First-principles data

crystal  case  functional  remark  electrode ε_2 (lower principal value, matched to film, tensile +) [%]  principal strain ε_max of the electrode constrained to the film lattice (negative if compressive) [%]
(001)-oriented SrRuO3/P4mm-PbTiO3/SrRuO3 heterostructure with SrO-terminated electrodes under short-circuit boundary conditions  film: 21 cation layers, termination: TiO2, electrodes: SrRuO3 (cubic perovskite) strained to the film, model: abrupt single-domain  r2SCAN+rVV10  not checked against measurements  -1.0  -1.0